formula & space group & system & method & remark & result \\
\hline
OH-covered SiO$_2$ (101) surface (α-cristobalite model) with 4.9 (Si-O)3Si-OH groups per nm² & - & etch step (*O)Si(OH)3 + H2O(g) + H2O(g) → *OH + H2O(g) + Si(OH)4(g) (H2O breaking the last Si-O back bond, with a second H2O as the proton's relay; once the site has reacted with 2 H2O), 1.63 nm² cell & r2SCAN+rVV10 & - & equilibrium length of the newly formed O-H bond in the optimized product structure 0.97 Å \\
gas-phase reaction YCp2(vinyl) → YCp2 + vinyl & - & - & a collision-limit estimate on ωB97M(2)//PBE0-D3(BJ) & not checked against measurements & log10(k∞,max/s⁻¹) at 200 °C -18.8; log10(k∞,max/s⁻¹) at 300 °C -12.3; log10(k∞,max/s⁻¹) at 400 °C -7.6 \\
amorphous In-Ga-Zn oxide (In:Ga:Zn = 10:1:1) & - & O atom (of a hydroxyl; neighbours Ga at 1.95 Å (which has 4 O), In at 2.40 Å (6 O), In at 2.58 Å (6 O); H at 0.989 Å; 0.99 Å from the defect) at interstitial H (charge -1; as a hydroxyl; nearest metals Ga at 2.4 Å, In at 2.8 Å, In at 3.0 Å, In at 3.1 Å and In at 3.1 Å) & HSE06 ΔSCF on r2SCAN geometries & a learned potential made the glass; metals trap two of the electrons, and in HSE06 such forms are almost never as stable as charge +1; includes a lasting rearrangement of the glass; without the cell's charged background, about 0.2 eV higher per unit of positive charge & E$_B$(O 1s) − ⟨E$_B$(O 1s, defect-free film)⟩ 1.34 eV \\
the gas-phase dissociative ionization e⁻ + Sn(NH2)2 → Sn(NH2) + NH2⁺ + 2 e⁻ & - & - & ωB97M-V//ωB97X-D3(BJ) & not checked against measurements & thermodynamic energy threshold E$_{thr}$ at 0 K 14.33 eV \\
RuSi & No. 221 & carbon interstitial (C$_{i}$) & DFT (PBEsol) & not checked against measurements & ΔE$_f$ relative to the most stable C site (Ru-rich limit set by E$_f$ = 0 for a native defect) 0.82 eV; ΔE$_f$ relative to the most stable C site (Si-rich limit set by E$_f$ = 0 for a native defect) 0.81 eV; E$_f$ − E$_f$,min for C sites at mid-range chemical potentials 0.05 eV \\
the transition state of the gas-phase oxidative addition Ir(acac)(cod) + Si2H6 → Ir(SiH3)2(acac)(cod) & - & singlet path; acac: acetylacetonate, cod: 1,5-cyclooctadiene & ωB97X-D3(BJ) & - & imaginary frequency ν‡ (absolute value) 137 cm^-1; Hirshfeld group charge Q of the atoms originating from the first reactant 0.12 e \\
a 2-atom Ru cluster on TiN(111), with a full layer of O in the places of the next N & - & - & r2SCAN+rVV10 & an idealized termination; this method missed its lab check; reactions weren't searched for, so a lower one may exist & energy of a surface-bond-breaking form relative to the ground-state intact form -1.09 eV \\
Si(100)-(2×1):H with one H on each dimer atom & - & etch step (*Si)2(*SiH)SiF + H2O(g) → (*Si)2SiF(OH) + *SiH2 (H2O breaking the Si-Si dimer bond), 1.18 nm² cell & transition-state theory on HSE06-D3(BJ)//r2SCAN+rVV10 & r2SCAN+rVV10 missed its lab check on barriers & log10 of the gas-surface reaction rate per open site in s⁻¹ at 1 Torr and 25 °C, gas phase as the initial state -12.2; log10 of the gas-surface reaction rate per open site in s⁻¹ at 1 Torr and 250 °C, gas phase as the initial state -6.0; log10 of the gas-surface reaction rate per open site in s⁻¹ at 1 Torr and 600 °C, gas phase as the initial state -2.5; base-10 logarithm of the forward rate constant in s⁻¹ at 25 °C, with the adsorbed state as the initial state -6.0; base-10 logarithm of the forward rate constant in s⁻¹ at 250 °C, with the adsorbed state as the initial state 1.5 \\
gas-phase reaction SnI4 + H2O → SnI3(OH) + HI & - & - & ωB97M-V//PBE0-D3(BJ) & not checked against measurements; the barrier from the reactants' complex may be much higher & apparent enthalpy barrier of the single step at 298 K, relative to infinitely separated reactants 88.0 kJ mol⁻¹; Gibbs free energy of activation at 298 K and 1 bar (one step, relative to separated reactants) 126 kJ mol⁻¹; Gibbs free energy of activation at 500 K and 1 bar (one step, relative to separated reactants) 152 kJ mol⁻¹; Gibbs free energy of activation at 700 K and 1 bar (one step, relative to separated reactants) 178 kJ mol⁻¹ \\
vacancy-compensated layered hexagonal GaN (buckling fixed at zero, 12.5 cation% Zn, 4.17% of N sites vacant) & - & stress-free, one quasi-random Ga42Zn6N46 cell & r2SCAN+rVV10 & - & cell volume per cation 22.32 Å³; axial ratio c/a 1.393 \\
gas-phase dissociative electron attachment e⁻ + GeMe3(Me-amd) → GeMe2(Me-amd) + CH3⁻ & - & Me-amd: N,N'-dimethylacetamidinato & r2SCAN-D4//ωB97X-D3(BJ) & not checked against measurements & thermodynamic energy threshold E$_{thr}$ at 0 K 3.23 eV \\
aqueous Si–O hydrolysis (cluster: Si(OSiH$_3$)F$_2$-OSiH$_3$, model for: SiO$_2$, reagent: H2O, assisting species: HF) & - & 3 further explicit waters, etchant at 1 mol/L, associative path & ωB97M-V/C-PCM//B3LYP-D4 & this method missed its lab check & Gibbs free energy barrier at 25 °C (largest rise from the reactants or any preceding minimum) 76.3 kJ mol⁻¹; log10 of the Eyring rate constant per bond (s⁻¹) at 25 °C and 1 M etchant -0.6 \\
O vacancy near the interface of SiO2 on Si(001) under 1.5% biaxial compression & - & 2.7 Å into the amorphous SiO2 from interface 1, at a site bonded to 2 Si, Fermi level at the VBM of Si, against O2 molecules & r2SCAN meta-GGA & one site in one model; not checked against measurements & E$_f$ (q = 0) 5.51 eV \\
clean (0001) surface of cobalt & - & reaction [C6H17N2Si]* + Hf(NMe2)4 → NMe2* + [C6H17N2Si]Hf(NMe2)3* (Hf(NMe2)4 = tetrakis(dimethylamido)hafnium) at a full inhibitor layer of bis(dimethylamino)dimethylsilane (bound by SiMe2(NMe2)2 → SiC6H17N2* + ½ H2; 0.7 per nm²), 1.47 nm² cell, gas at 10 Pa & transition-state theory on r2SCAN+rVV10 & not checked against measurements; from a constrained structure, not a true saddle; with estimated vibrations & log₁₀ of the Arrhenius prefactor for the surface reaction starting from the adsorbed state, in s⁻¹, at 250 °C 13.1; log10(k/s⁻¹) from the adsorbed state at 250 °C -13.7 \\
surface reaction AlH$_2$I_ads → AlHI_ads + H_ads on single-crystal Cu(111) & - & - & RPBE//rev-vdW-DF2 & this method puts whole depositions too far uphill; an adsorbate has partly split & energy of reaction with all species adsorbed separately -0.08 eV \\
otherwise H-passivated Ge(001) 2×1 strained +1.5% in plane & - & reaction Cl* + H* → HCl(g) (recombinative desorption) at the two atoms of one dimer (Ge-Cl and Ge-H), 2.64 nm² cell & rev-vdW-DF2//r2SCAN+rVV10 & not checked against measurements & overall reaction energy, products separated 1.72 eV \\
slab model of the orthorhombic Pca21 ZrO$_2$ (111) surface (free-standing, 5 cation layers) & - & polar axis c, with 1 HCl taken up on each face per 46 Å² cell & one-shot HSE06 on r2SCAN+rVV10 orbitals and geometries & this method missed its lab check; it may have no barrier to the lower form; sensitive to the arrangement of H; only metastable; the k-mesh can miss a band edge & IE from the bulk valence band edge (P⁺ face) 7.18 eV; bulk-based ionization potential (IP) of the negative polar face 9.69 eV \\
Ir(111) at a terrace loading of 1.0 F/nm² & - & etch step *IrF2 + *F → IrF3(g) (the Ir is an adatom, and takes F from the terrace), 1.02 nm² cell & r2SCAN+rVV10 & a structure isn't fully relaxed; the open-shell product is less sure & ZPE(separated products) − ZPE(reactants) -0.01 eV \\
interstitial H near the interface of pseudomorphic Ge on Si(001) & - & 2.7 Å into the Si from interface 1, bonded to 1 Ge + 1 Si at charge +1, bonded to 1 Si at charge -1 & HSE06 hybrid DFT & one site in one model; its depth differs with its charge & total spin magnetic moment (q = +1) 0.00 μB; closest-neighbor bond length of the H atom, to Si, charge state +1 1.554 Å; atomic charge of H in the intrinsic atomic orbital basis, charge state +1 -0.12 e \\
slab model of the monoclinic HfO$_2$ (011) surface (P21/c, free-standing, 8 cation layers) & - & with 4 H2O taken up on each face per 37 Å² cell & r2SCAN+rVV10 & not checked against measurements & avg. cation Bader charge, cation layer no. 1 from surface, avg. of both faces 2.68 e; avg. cation Bader charge, cation layer no. 2 from surface, avg. of both faces 2.66 e; avg. cation Bader charge, cation layer no. 3 from surface, avg. of both faces 2.65 e; avg. cation Bader charge, cation layer no. 4 from surface, avg. of both faces 2.65 e \\
CH$_3$C(CH$_2$)NCCHN* on Al/Co-terminated CoAl(110) & - & - & rev-vdW-DF2 & - & net charge of the adsorbed species by Bader analysis -2.64 e; work function shift on adsorption at 1 adsorbate per 0.91 nm² -0.66 eV; highest harmonic vibrational frequency of the adsorbate 3027 cm^-1 \\
H$_3$PO$_4$-assisted hydrolysis of the Si–N bond of Si(NH$_2$)-NH at a corner of the Si$_4$(NH)$_6$ cage (silicon nitride cluster model, other corners H-terminated) in aqueous solution & - & 3 further explicit waters, etchant at 1 mol/L, associative path & ωB97M-V/SMD//B3LYP-D4 & this method missed its lab check; ωB97M-V's Si-N barriers are far below those from measured etch rates & contribution of the gas-phase electronic energy to Δ‡G at T = 25 °C -6.9 kJ mol⁻¹; ΔΔG‡_solv (continuum model, 25 °C) 14.2 kJ mol⁻¹; ΔZPVE term in ΔG‡ (25 °C) 4.2 kJ mol⁻¹; thermal correction to ΔH‡ at 25 °C (ZPE not included) -3.0 kJ mol⁻¹; ΔG‡ − ΔH‡ at 25 °C (entropic term, −TΔS‡) 6.5 kJ mol⁻¹ \\
amorphous In-Ga-Zn oxide (In:Ga:Zn = 3:1:2) & - & O atom (bonded to 2 In and 1 Ga; 2.82 Å from the defect) at interstitial H (charge -1; as a hydroxyl; nearest metals Zn at 2.4 Å, Zn at 2.4 Å, In at 2.6 Å, In at 2.7 Å and In at 2.9 Å) & LAK on r2SCAN geometries & such values missed their lab check; a learned potential made the glass; the structure isn't a minimum in HSE06; it may ionize in a larger cell; metals trap two of the electrons, and in HSE06 such forms are almost never as stable as charge +1; includes a lasting rearrangement of the glass & nuclear quadrupole coupling constant C_Q of ¹⁷O 3.84 MHz \\
single-layer SnS sheet with the SnS-type lattice & - & at -1% biaxial strain, relaxed from a polar start & r2SCAN meta-GGA & not checked against measurements & 2D normal stress along the armchair axis (tension positive, compression negative) -0.31 N/m; 2D normal stress along the zigzag axis (tension positive, compression negative) -0.59 N/m \\
an isolated pair of neutral Li and Ga atoms & - & lowest electronic state found, relative to the separate atoms & scalar-relativistic LDA & not checked against measurements & interaction energy at a separation of 0.3 Å 769.6 eV; interaction energy at a separation of 0.35 Å 529.7 eV; interaction energy at a separation of 0.4 Å 381.2 eV; interaction energy at a separation of 0.45 Å 283.1 eV; interaction energy at a separation of 0.5 Å 214.1 eV; interaction energy at a separation of 0.6 Å 124.9 eV \\
the reaction CCCHCCF2* → CCCHCCF* + F* on Al-terminated θ-CuAl2(001) & - & - & RPBE//rev-vdW-DF2 & - & transition-state energy relative to the adsorbed reactant 0.32 eV \\
c-BN & - & tantalum substituting for boron (Ta$_{B}$), charge +2, no free-carrier scattering, 1e20 defects/cm³ & HSE06 (partly with r2SCAN force constants) + T-matrix and Boltzmann transport & the same calculation in r2SCAN missed its lab check on dopants that give free carriers; the defect's scattering is probably a little low; from a small supercell, whose images affect the defect strongly & phonon heat conductivity at a temperature of 200 K 268 W/m·K; phonon heat conductivity at a temperature of 400 K 255 W/m·K; phonon heat conductivity at a temperature of 600 K 236 W/m·K \\
the gas-phase dissociation MoBr2(CO) → MoBr(CO) + Br & - & - & r2SCAN-D4//ωB97X-D3(BJ) & not checked against measurements & dissociation energy at 0 K 3.05 eV \\
reaction Mo(CH2CHCH2)Cp(CO)2* + O* → Mo(CH2CCH2)Cp(CO)2* + OH* on Mo(321) & - & - & r2SCAN+rVV10//rev-vdW-DF2 & the same calculation in rev-vdW-DF2 missed its lab check; the barrier may be far too high, as the path may not begin at the reactant's lowest pose; only an estimate, as no saddle converged & transition-state energy relative to the separately adsorbed reactants 1.93 eV \\
conversion of the ring species cyclo[CH$_2$CH$_2$CH$_2$CH$_2$CH$_2$]* to cyclo[CH$_2$CH$_2$CH$_2$CH$_2$CH]* with release of H* onto Al/Ni-terminated NiAl(110) & - & - & optB88-vdW//rev-vdW-DF2 & the same calculation in rev-vdW-DF2 missed its lab check & transition-state energy relative to the adsorbed reactant 1.40 eV; TS energy vs. gas-phase reactant 0.93 eV \\
the reaction Mo(NH2)(OH)* + H* → Mo(NH2)* + H2O* on Mo/N-terminated β-Mo2N(001) & - & - & harmonic transition-state theory on rev-vdW-DF2 & this method missed its lab check on barriers; the program warned about an electronic state; a much lower path may exist & 200 °C forward rate constant per site at unit coverages, log10(k/s⁻¹) -11.7; 300 °C forward rate constant per site at unit coverages, log10(k/s⁻¹) -7.3; 400 °C forward rate constant per site at unit coverages, log10(k/s⁻¹) -4.2 \\
alpha-Al$_2$O$_3$ & - & oxygen self-interstitial (O$_{i}$), charge +2, spin 1, about C1 symmetry, nucleus: O with 4 Al at 1.91 to 2.18 Å and 1 O at 2.11 Å, 2.11 Å from the atom with the most spin & HSE06 hybrid DFT & a lower, rearranged state exists; the ground state is unsure & local p-channel spin population (PAW-sphere projection) 0.534 electrons \\